Simulation summary

According to HSE, a Si dangling bond (backed by three Si) near the interface of HfSiO4 on Si(001) (0.7 Å into the Si from interface 1, the upper (001) face of Si against HfSiO4) (remark: one site in one model; this method failed its lab check) has a (0/-1) charge transition level above the VBM of amorphous HfSiO4 of 3.69 eV and a trap depth below the conduction band of amorphous HfSiO4, 0/-1 transition of 2.21 eV.